Computed values

r2SCAN gives orthorhombic lanthanum hafnium oxide (La2HfO5) in Pnma a vibrational Helmholtz energy A_vib at 50 K of 55 meV atom⁻¹, a vibrational Helmholtz energy A_vib at 100 K of 53 meV atom⁻¹, a vibrational Helmholtz energy A_vib at 200 K of 41 meV atom⁻¹, a vibrational Helmholtz energy A_vib at 298 K of 21 meV atom⁻¹, a vibrational Helmholtz energy A_vib at 600 K of -79 meV atom⁻¹ and a vibrational Helmholtz energy A_vib at 1000 K of -268 meV atom⁻¹.
r2SCAN gives cubic gadolinium platinum antimonide (GdPtSb) in F-43m a vibrational Helmholtz energy A_vib at 50 K of 20 meV atom⁻¹, a vibrational Helmholtz energy A_vib at 100 K of 14 meV atom⁻¹, a vibrational Helmholtz energy A_vib at 200 K of -13 meV atom⁻¹, a vibrational Helmholtz energy A_vib at 298 K of -51 meV atom⁻¹, a vibrational Helmholtz energy A_vib at 600 K of -212 meV atom⁻¹ and a vibrational Helmholtz energy A_vib at 1000 K of -486 meV atom⁻¹.
r2SCAN+rVV10 predicts that cubic Ba4GeP4 in P-43n has a vibrational Helmholtz energy A_vib at 50 K of 27 meV atom⁻¹, a vibrational Helmholtz energy A_vib at 100 K of 21 meV atom⁻¹, a vibrational Helmholtz energy A_vib at 200 K of -2 meV atom⁻¹, a vibrational Helmholtz energy A_vib at 298 K of -37 meV atom⁻¹, a vibrational Helmholtz energy A_vib at 600 K of -186 meV atom⁻¹ and a vibrational Helmholtz energy A_vib at 1000 K of -444 meV atom⁻¹.
r2SCAN gives orthorhombic La4N2S3 in Pnnm a vibrational Helmholtz energy A_vib at 50 K of 39 meV atom⁻¹, a vibrational Helmholtz energy A_vib at 100 K of 35 meV atom⁻¹, a vibrational Helmholtz energy A_vib at 200 K of 19 meV atom⁻¹, a vibrational Helmholtz energy A_vib at 298 K of -8 meV atom⁻¹, a vibrational Helmholtz energy A_vib at 600 K of -132 meV atom⁻¹ and a vibrational Helmholtz energy A_vib at 1000 K of -354 meV atom⁻¹.